First-principles data

DD-PBE0 on HSE06 geometries run on m-zirconium oxide, lanthanum–lanthanum complex (LaZr–LaZr), charge -1, spin 1/2, about C1 symmetry, nucleus: Zr with 7 O at 2.07 to 2.20 Å, 2.18 Å from the atom with the most spin (remark: this charge is never the stable one; the sign means little, as η is near 1) finished: quadrupole coupling eQVzz/h of ⁹¹Zr = -28.3 MHz